Simulation summary

Within CCSD(T)//ωB97X-D3(BJ), electron ionization of gaseous IrF$_{2}$(OH) with neutral loss of IrF$_{2}$ to leave OH⁺ and 2 free electrons (remark: not checked against measurements) is found to have a thermochemical threshold E$_{th}$(0 K) of 15.53 eV.

Within r²SCAN ΔSCF on r²SCAN+rVV10 geometries, a surface O atom (bonded to H and Hf, and to Hf of the adsorbate; 1.5 Å below the adsorbate-free surface's top heavy atom) beside the adsorbed product of the step O-H* + HfCl4 → O-HfCl3* + HCl on amorphous HfO$_{2}$ surface at a coverage of 6.7 OH per nm² (adsorption density 0.84 nm⁻²) (remark: its lab check passed, but had no case like this; one small patch, and a learned potential made the glass; the product may have lower forms) is found to have an O 1s core-level binding energy (CLBE, from the surface's pre-adsorption vacuum level, aligned to one measured peak) of 536.65 eV, a ΔBE(O 1s) vs. the substrate peak of 2.30 eV, an O 1s core-level shift excluding final-state screening, relative to the same line of the substrate of 1.28 eV and a ΔBE_final(O 1s) vs. substrate peak of 1.02 eV.

Within LAK on r²SCAN geometries, an In atom (neighbours O at 2.19, 2.24, 2.24, 2.33 and 2.64 Å; H at 2.37 Å; nearest metal Ga at 2.86 Å; 2.2 Å from the defect) with the most spin in its sphere at an O vacancy holding one H (charge 0; as H on metal; the missing O was bonded to 2 In, 1 Ga and 1 Zn; nearest metals Zn at 1.9 Å, Ga at 2.0 Å, In at 2.1 Å, In at 2.2 Å and Ga at 3.7 Å) in amorphous oxide with a metal composition of In:Ga:Zn = 3:1:2 (remark: not checked against measurements; a learned potential made the glass; it may ionize in a larger cell; the isotropic part lacks core polarization; this form is never the stable one in HSE06) is found to have an isotropic hyperfine constant A$_{iso}$ of ¹¹⁵In of 6510 MHz, a ¹¹⁵In A-tensor principal value (smallest by absolute value) of 6433 MHz, a principal value of A(¹¹⁵In) with the second-largest magnitude of 6434 MHz and a principal hyperfine parameter A$_{ii}$ of ¹¹⁵In (largest in magnitude) of 6664 MHz.

Within scalar-relativistic r²SCAN, a two-atom system of uncharged Br and Ag in free space (lowest-energy state found, ratio of the interatomic potential to the unscreened nuclear repulsion) (remark: not checked against measurements) is found to have a Coulomb screening function at an internuclear distance of 2.2 Å of -0.000254.

Within DD-PBE0 on HSE06 geometries, Cr on Ga's site in β-Ga2O3 (C2/m) (charge +2, spin 1/2, on the Ga site with 4 O at a mean 1.84 Å, about Cs symmetry, nucleus: Ga with 6 O at 1.91 to 2.14 Å, 3.4 Å from the atom with the most spin, mean of 2 alike) is found to have a C$_{Q}$(⁶⁹Ga) of 24.3 MHz and a net unpaired spin inside the atomic Voronoi polyhedron of 0.001 electrons.

An O atom (bonded to 3 In; to 3 In and 1 Zn without the defect; 3.07 Å from the defect) at an O vacancy holding two H (charge +2; as one H on metal and a hydroxyl; the missing O was bonded to 2 In and 1 Zn; nearest metals Zn at 1.9 Å, In at 2.0 Å, In at 2.3 Å, In at 3.2 Å and In at 3.4 Å) in a-InZnO (In:Zn = 1:1) was studied in HSE06 on r²SCAN geometries (remark: such values missed their lab check; a learned potential made the glass), where its ¹⁷O quadrupolar coupling constant C_Q equals 5.55 MHz.

an adlayer of CoCp on Al/Co-terminated CoAl(110) (cell cross-section 1.6 nm^2) was studied in RPBE//rev-vdW-DF2 (remark: not checked against measurements), where its average formation energy per adsorbate with respect to solid Co, CH$_{4}$ gas and H$_{2}$ gas, 0.6 adsorbates/nm² equals 5.91 eV.

Within HSE06 on r²SCAN geometries, a Zn atom (bonded to 4 O; 3.56 Å from the defect) at an O vacancy holding two H (charge +2; as one H on metal and a hydroxyl; the missing O was bonded to 1 In, 1 Ga and 1 Zn; nearest metals Ga at 2.1 Å, Zn at 2.5 Å, In at 2.7 Å, Zn at 3.3 Å and Ga at 3.5 Å) in amorphous oxide with a metal composition of In:Ga:Zn = 1:3:6 (remark: such values missed their lab check; a learned potential made the glass) is found to have a ⁶⁷Zn quadrupole coupling C_Q (eQV_zz/h) of 22.3 MHz.